DFT results

formula	symmetry	system	functional	result
Sn₂PtS₃Se₃	P3m1, no. 156	+1.2% uniaxial deformation along [0001]	mTASK	calculated band gap 0.97 eV
InGa₃NP₂As	Pmm2, no. 25	+3% equibiaxial strain in (001), other strain components zero	evGW0@r2SCAN	calculated smallest direct gap 0.534 eV